Calculated properties

When the reaction Ru(tmm)(CO)3(g) + 3 H2(g) → Ru(s) + C2H4(g) + 3 CO(g) + 2 CH4(g) (tmm: trimethylenemethane) is calculated with CCSD(T) with measured sublimation enthalpies, the change in enthalpy on reaction, ΔH, at 298 K is -0.42 eV.

We ran CCSD(T) with measured sublimation enthalpies on the reaction MoO2I2(g) + H2O(g) → Mo(s) + 3/2 O2(g) + 2 HI(g) and found that its change in enthalpy on reaction, ΔH, at 298 K is 7.11 eV.

We ran CCSD(T) with measured sublimation enthalpies on the reaction Ir(MeCp)(cod)(g) + 75/2 H2O2(g) → Ir(s) + 14 CO2(g) + 47 H2O(g) (cod: 1,5-cyclooctadiene) and found that its change in enthalpy on reaction, ΔH, at 298 K is -124.17 eV.

When the reaction Rh(cod)Cp(g) + 35/2 HCHO(g) → Rh(s) + 35/2 CO(g) + 13 CH4(g) (cod: 1,5-cyclooctadiene) is calculated with ωB97M-V with measured sublimation enthalpies (remark: this method missed its lab check), the change in enthalpy on reaction, ΔH, at 298 K is -12.79 eV.